DFT results

1. biaxially strained Cl-covered Si(001)-(2×1), ε = −1.5%, reaction H2(g) + Cl* → H* + HCl(g) (exchange with a surface group; the two bonds swap partners) at a surface Si atom, 2.29 nm² surface cell: r²SCAN+rVV10 r(H-Si), bond formed, in the product geometry 1.49 Å
2. bilayer-stepped 4H-SiC(000-1), otherwise H-saturated, reaction CH3* → CH2* + H* (decomposition of an adsorbed fragment; the group's H moves to a surface Si atom that is two bonds from its site) at two neighbouring atoms of a step's edge (Si-CH3 and bare Si), 2.62 nm² surface cell: r²SCAN+rVV10 r(H-Si), bond formed, in the product geometry 1.50 Å
3. otherwise clean Si(001)-2×1, with one Ge atom just under the site, reaction BH2* → BH* + H* (decomposition of an adsorbed fragment; the group's H moves to a surface Si atom that is three or more bonds from its site, and its B atom bonds to a surface Si atom that is two bonds from its site) at the two atoms of one dimer (Si-BH2 and Si-H), 2.36 nm² cell: r²SCAN+rVV10 (remark: the path was followed in a higher electronic state; the surface rearranged as it relaxed) r(H-Si), bond formed, in the product geometry 1.49 Å, r(B-Si), bond formed, in the product geometry 2.00 Å
4. otherwise clean Si(001)-2×1, with one P atom just under the site, reaction GeH3* → GeH2* + H* (decomposition of an adsorbed fragment; the group's H moves to a surface Si atom that is three or more bonds from its site, and its Ge atom bonds to a surface Si atom that is two bonds from its site) at the two atoms of one dimer (Si-GeH3 and Si-H), 2.36 nm² cell: r²SCAN+rVV10 (remark: a bare dimer is flat rather than buckled in some state) r(H-Si), bond formed, in the product geometry 1.49 Å, r(Ge-Si), bond formed, in the product geometry 2.45 Å
5. amorphous SiO2 with 4.1 OH per nm², reaction CH3O3S* + H2 → MeSO3H + H* at a full inhibitor layer of methanesulfonic acid (bound by MeSO3H + OH* → CH3SO3* + H2O; 3.4 per nm²), 1.45 nm² cell: r²SCAN+rVV10 (remark: one patch of a glass that a learned potential made; the slab has a lower form) d_H-Si (new bond, product state) 1.46 Å
6. amorphous Si3N4 with 4.3 NH2 and 4.3 NH per nm², reaction C6H4N3* + H2 → benzotriazole + H* at a full inhibitor layer of benzotriazole (bound by benzotriazole + NH2* → C6H4N3* + NH3; 3.4 per nm²), 1.16 nm² cell: r²SCAN+rVV10 (remark: its edge-sharing tetrahedra may be unusually reactive; one patch of a glass that a learned potential made; the slab has a lower form) d_H-Si (new bond, product state) 1.48 Å